formula & symmetry & system & functional & remark & energy relative to the unstrained cell [meV/atom] \\
\hline
NaMnO2 & P-1 & +0.5% uniaxial strain parallel to [001] & vdW-DF & doubtful: it includes the strain energy of another functional's geometry & -0.365 \\